LaMgAl$_{4}$ intermetallic [No. 191]
functional: r2SCAN meta-GGA
volume: 21.3 Å³ per atom

thallium dysprosium bismuth sulfide Tl$_{2}$DyBiS$_{4}$ [No. 10]
functional: r2SCAN+rVV10
volume: 26.2 Å³ per atom

K$_{4}$EuGe$_{2}$Se$_{6}$ [No. 5]
functional: r2SCAN+rVV10
volume: 29.9 Å³ per atom

NbVCrFe intermetallic [No. 216]
functional: r2SCAN meta-GGA
volume: 13.9 Å³ per atom

YNb2Mn9 [C2/m]
functional: r2SCAN meta-GGA
volume: 15.7 Å³ per atom

palladium gold antimonide Pd$_{4}$AuSb [No. 12]
functional: r2SCAN meta-GGA
volume: 16.2 Å³ per atom

cesium sodium chromium bromide Cs$_{2}$NaCrBr$_{6}$ [No. 164]
functional: r2SCAN+U+rVV10
volume: 32.5 Å³ per atom

strontium yttrium silver sulfide SrYAgS$_{3}$ [No. 12]
functional: r2SCAN meta-GGA
volume: 23.3 Å³ per atom